First-principles data

amorphous SiO2 with 2.1 OSiMe3 and 2.1 OH per nm², O atom (in O4Ru; bonded to Ru, and to C of the surface) of reacted RuO4 (turned into CH3O4Ru (with CH3 from the slab, on Si)), coverage 0.69 per nm² | PBEsol ΔSCF on r2SCAN+rVV10 geometries (remark: not checked against measurements; one small patch, and a learned potential made the glass; the surface is metastable, as it has a lower form; other products may be lower) | core-level O 1s binding-energy shift (relative to O bonded to Ru in gaseous RuO4): -2.33 eV
amorphous In3GaZn2O8 capped with amorphous Al2O3, O atom (bonded to 1 H at 1.02 Å and 2 Al at 1.75 to 1.81 Å; bonded to the added H; 3.6 Å into the amorphous Al2O3 from the interface) at interstitial H (charge +1; 4.1 Å into the amorphous Al2O3 from the interface) in a stack | HSE06 ΔSCF (remark: atoms' shifts narrowly missed their lab check; one small model of the interface; includes a wider rearrangement of the stack) | core-level O 1s binding-energy shift (relative to the same atom without the defect): 1.64 eV
a-InGaZnO4 (low density, 5.53 g/cc), O atom (neighbours Ga at 1.84 Å (which has 4 O), Zn at 2.04 Å (5 O), In at 2.15 Å (5 O), In at 2.50 Å (5 O); 2.38 Å from the defect) at an O vacancy holding one H (charge +1; as H on metal; the missing O was bonded to 3 Ga and 1 Zn; nearest metals Ga at 2.1 Å, Zn at 2.2 Å, Ga at 2.4 Å, Ga at 2.5 Å and Ga at 3.1 Å) | LAK ΔSCF on r2SCAN geometries (remark: not checked against measurements; a learned potential made the glass; the structure isn't a minimum in HSE06; without the cell's charged background, about 0.2 eV higher per unit of positive charge) | core-level O 1s binding-energy shift (relative to its element's mean in the defect-free film): 0.38 eV
SiO2/Ge(001) interface, O atom (bonded to 2 Si at 1.62 to 1.63 Å with an angle of 142°; 5.1 Å into the amorphous SiO2 from the interface) in a stack | r2SCAN ΔSCF on HSE06 geometries (remark: atoms' shifts narrowly missed their lab check; one small model of the interface) | core-level O 1s binding-energy shift (relative to the mean line inside the amorphous SiO2): 0.11 eV
monoclinic ZrO2 (P21/c, no. 14), S-for-O substitution, charge 0, on the O site with 3 Zr at 2.05 to 2.16 Å, atom: O with 3 Zr at 2.04 to 2.28 Å, 2.8 Å from the defect | PBEsol ΔSCF on r2SCAN geometries (remark: such values missed their lab check) | core-level O 1s binding-energy shift (relative to the same site in the perfect crystal): -0.24 eV | core-level O 1s binding-energy shift (relative to the mean over O's sites in the perfect crystal): -0.46 eV
corundum (Al2O3), pair made of a missing O atom and a La-for-Al substitution, charge 0, atom: O with 4 Al at 1.88 to 2.10 Å and 1 La at 2.78 Å, 2.6 Å from the defect | r2SCAN ΔSCF (remark: such values missed their lab check) | core-level O 1s binding-energy shift (relative to the perfect crystal): -0.02 eV | initial-state part of the O 1s shift (relative to the perfect crystal): 0.33 eV | final-state (screening) part of the O 1s shift (relative to the perfect crystal): -0.35 eV
amorphous In-Ga-Zn-O (In:Ga:Zn = 1:3:2), O atom (neighbours Ga at 1.85 Å (which has 4 O), Ga at 1.99 Å (4 O), Zn at 1.99 Å (4 O), In at 2.37 Å (5 O); 2.45 Å from the defect) at an O vacancy (charge 0; the missing O was bonded to 2 In and 1 Ga; nearest metals In at 1.6 Å, Ga at 1.9 Å, In at 2.0 Å, Ga at 3.2 Å and Ga at 3.2 Å) | LAK ΔSCF on r2SCAN geometries (remark: not checked against measurements; a learned potential made the glass) | core-level O 1s binding-energy shift (relative to its element's mean in the defect-free film): 0.28 eV
Si2N2O/Si(001) interface, added O atom (bonded to 1 H at 0.97 Å and 1 Si at 1.59 Å with an angle of 122°; 3.9 Å into the amorphous Si2N2O from the interface) at a Si dangling bond (backed by two N and one O) with added OH (charge 0; 3.9 Å into the amorphous Si2N2O from the interface) in a stack | r2SCAN ΔSCF on HSE06 geometries (remark: atoms' shifts narrowly missed their lab check; one small model of the interface) | core-level O 1s binding-energy shift (relative to the mean line inside the amorphous Si2N2O without the defect): 0.23 eV
Al2O3 on GaN(0001), O atom (bonded to 3 Al at 1.71 to 1.93 Å; 3.0 Å from the defect's centre; 2.9 Å into the amorphous Al2O3 from the interface at the N face (000-1) of GaN) at interstitial H (charge -1; 5.0 Å into the amorphous Al2O3 from the interface at the N face (000-1) of GaN) in a stack | PBEsol ΔSCF on HSE06 geometries (remark: atoms' shifts narrowly missed their lab check; one small model of the interface; the glass has partly ordered) | core-level O 1s binding-energy shift (relative to the mean line inside the amorphous Al2O3 without the defect): -0.23 eV | initial-state part of the O 1s shift (relative to the mean line inside the amorphous Al2O3 without the defect): -0.32 eV | final-state (screening) part of the O 1s shift (relative to the mean line inside the amorphous Al2O3 without the defect): 0.09 eV
amorphous In-Zn mixed oxide with a molar In-to-Zn ratio of 1:3, O atom (neighbours Zn at 2.03 Å (which has 5 O), In at 2.04 Å (5 O), Zn at 2.05 Å (4 O), Zn at 2.11 Å (4 O); 2.87 Å from the defect) at interstitial H (charge -1; as H on metal; nearest metals Zn at 1.7 Å, Zn at 1.8 Å, In at 2.7 Å, Zn at 2.7 Å and Zn at 2.9 Å) | r2SCAN ΔSCF (remark: not checked against measurements; a learned potential made the glass; usually not the lowest form at this charge; without the cell's charged background, about 0.2 eV higher per unit of positive charge) | core-level O 1s binding-energy shift (relative to its element's mean in the defect-free film): 0.12 eV
hydroxylated monoclinic HfO2(-111) surface (2.3 terminal OH/nm², 2.3 bridging OH/nm²), O atom (in C12H15HfO; bonded to H and Hf, and to Hf of the surface; donating an H bond to O) of the adsorbed product of the step O-Hf(MeCp)2(OMe)* + H2O → O-Hf(MeCp)2(OH)* + MeOH (earlier: Hf(MeCp)2Me(OMe) binds at O-H and loses Me as CH4), coverage 0.76 per nm² | HSE06 ΔSCF on r2SCAN+rVV10 geometries (remark: not checked against measurements; the product may have lower forms) | core-level O 1s binding-energy shift (relative to O bonded to 2 H in gaseous H2O): -2.97 eV
bare Mo(110), O atom (bonded to H and C, and to Mo of the surface) of intact adsorbed tBuCOOH, coverage 0.89 per nm² | r2SCAN ΔSCF on r2SCAN+rVV10 geometries (remark: not checked against measurements) | core-level O 1s binding-energy shift (relative to O bonded to H and C in gaseous tBuCOOH, after adding the adsorbate-free surface's work function): -1.77 eV | initial-state part of the O 1s shift (relative to O bonded to H and C in gaseous tBuCOOH, after adding the adsorbate-free surface's work function): 1.32 eV | final-state (screening) part of the O 1s shift (relative to O bonded to H and C in gaseous tBuCOOH, after adding the adsorbate-free surface's work function): -3.09 eV
alpha-SnO, missing O atom, charge 0, atom: O with 4 Sn at 2.22 to 2.24 Å, 2.7 Å from the defect | HSE06 ΔSCF on r2SCAN geometries (remark: such values missed their lab check) | core-level O 1s binding-energy shift (relative to the perfect crystal): -0.04 eV
Al0.25Ga0.75N(0001)–Al2O3 interface structure, O atom (bonded to 4 Al at 1.85 to 1.97 Å; 2.2 Å from the defect's centre; 2.6 Å into the amorphous Al2O3 from the interface at the Ga face (0001) of Al0.25Ga0.75N) at an O vacancy (charge 0; 0.8 Å into the amorphous Al2O3 from the interface at the Ga face (0001) of Al0.25Ga0.75N) in a stack | PBEsol ΔSCF on HSE06 geometries (remark: atoms' shifts narrowly missed their lab check; one small model of the interface; the glass has partly ordered) | core-level O 1s binding-energy shift (relative to the same atom without the defect): 0.28 eV | initial-state part of the O 1s shift (relative to the same atom without the defect): 0.60 eV | final-state (screening) part of the O 1s shift (relative to the same atom without the defect): -0.32 eV
nitrogen-containing SiO2 on the (001) surface of silicon, O atom (bonded to 2 Si at 1.63 to 1.65 Å with an angle of 122°; 5.6 Å into the amorphous SiO2 from the interface) in a stack | HSE06 ΔSCF (remark: atoms' shifts narrowly missed their lab check; one small model of the interface) | core-level O 1s binding-energy shift (relative to the mean line inside the amorphous SiO2): -0.03 eV
bixbyite In2O3 (Ia-3, no. 206), pair made of a missing In atom and a W-for-In substitution, charge 0, on the In site with 6 O at 2.18 Å and the In site with 6 O at 2.13 to 2.23 Å, atom: O with 1 W at 1.81 Å and 2 In at 2.25 to 2.48 Å, 1.8 Å from the defect | PBEsol ΔSCF on r2SCAN geometries (remark: such values missed their lab check) | core-level O 1s binding-energy shift (relative to the perfect crystal): 0.81 eV
amorphous InGaZnO4 capped with amorphous SiO2, O atom (bonded to 1 H at 0.97 Å, 2 Zn at 2.05 to 2.15 Å and 1 In at 2.30 Å; bonded to the added H; 5.2 Å into the amorphous InGaZnO4 from the interface) at interstitial H (charge +1; 6.0 Å into the amorphous InGaZnO4 from the interface) in a stack | r2SCAN ΔSCF on HSE06 geometries (remark: atoms' shifts narrowly missed their lab check; one small model of the interface) | core-level O 1s binding-energy shift (relative to the mean line inside the amorphous InGaZnO4 without the defect): 1.53 eV
amorphous In-Ga-Zn-O (In:Ga:Zn = 1:2:1), O atom (of a hydroxyl; neighbours Ga at 2.05 Å (which has 5 O), Ga at 2.20 Å (4 O), In at 2.40 Å (7 O); H at 0.984 Å; 0.98 Å from the defect) at interstitial H (charge -1; as a hydroxyl; nearest metals Ga at 2.5 Å, Ga at 2.6 Å, Ga at 2.6 Å, Ga at 2.6 Å and In at 2.6 Å) | LAK ΔSCF on r2SCAN geometries (remark: a learned potential made the glass; metals trap two of the electrons, and in HSE06 such forms are almost never as stable as charge +1; without the cell's charged background, about 0.2 eV higher per unit of positive charge) | core-level O 1s binding-energy shift (relative to its element's mean in the defect-free film): 0.34 eV
hexagonal La2O3, O self-interstitial, charge -2, atom: O with 6 La at 2.58 to 2.60 Å and 8 O at 2.65 to 3.07 Å, part of the defect | PBEsol ΔSCF on r2SCAN geometries (remark: such values missed their lab check) | core-level O 1s binding-energy shift (relative to the mean over O's sites in the perfect crystal): -1.15 eV
Si0.5Ge0.5(100)-(2×1), with one H on each dimer atom, O atom (in C5H9O2; bonded to H and C; donating an H bond to O) of reacted acetylacetone (enol) (turned into C5H9O2 (with H from the slab, on Si)), coverage 0.82 per nm² | PBEsol ΔSCF on r2SCAN+rVV10 geometries (remark: not checked against measurements; one random arrangement of the alloy; other products may be lower) | core-level O 1s binding-energy shift (relative to O bonded to H and C in gaseous Hacac): -1.37 eV
HfO2/SiO2 gate stack on Si(001), O atom (bonded to 2 Si at 1.61 to 1.64 Å with an angle of 125°; 2.4 Å into the amorphous SiO2 from the SiO2/HfO2 interface nearest the channel's lower face) in a stack | HSE06 ΔSCF (remark: atoms' shifts narrowly missed their lab check; one small model of the interface) | core-level O 1s binding-energy shift (relative to the mean line inside the amorphous SiO2 on the channel's upper face): -0.23 eV
SiO2/4H-SiC structure with polar interfaces, O atom (bonded to 1 C at 1.47 Å and 1 Si at 1.64 Å with an angle of 115°; bonded to the added C; 0.8 Å into the amorphous SiO2 from the interface at the Si face (0001) of 4H-SiC) at interstitial C (charge 0; 1.0 Å into the amorphous SiO2 from the interface at the Si face (0001) of 4H-SiC) in a stack | r2SCAN ΔSCF on HSE06 geometries (remark: atoms' shifts narrowly missed their lab check; one small model of the interface; a bond of the stack has broken) | core-level O 1s binding-energy shift (relative to the mean line inside the amorphous SiO2 without the defect): -0.91 eV
Si(100)-(2×1), with one Cl on each dimer atom, O atom (in CH2O2; bonded to C, and to Si of the surface) of reacted HCOOH (inserted into a surface Si-Si bond), coverage 0.85 per nm² | r2SCAN ΔSCF on r2SCAN+rVV10 geometries (remark: not checked against measurements; other products may be lower) | core-level O 1s binding-energy shift (relative to O bonded to C in gaseous HCOOH): -1.54 eV | initial-state part of the O 1s shift (relative to O bonded to C in gaseous HCOOH): 1.42 eV | final-state (screening) part of the O 1s shift (relative to O bonded to C in gaseous HCOOH): -2.96 eV
amorphous In-Ga-Zn-O (In:Ga:Zn = 10:1:1), O atom (of those within 4 Å) whose 1s level changes most at an O vacancy holding two H (charge 0) | r2SCAN ΔSCF (remark: not checked against measurements; a learned potential made the glass) | core-level O 1s binding-energy shift (relative to its element's mean in the defect-free film, mean over 4 sites): -0.06 eV | core-level O 1s binding-energy shift (relative to its element's mean in the defect-free film, lowest of 4 sites): -0.70 eV | core-level O 1s binding-energy shift (relative to its element's mean in the defect-free film, highest of 4 sites): 0.37 eV | scatter (1σ) of the core-level O 1s binding-energy shift (over 4 sites): 0.46 eV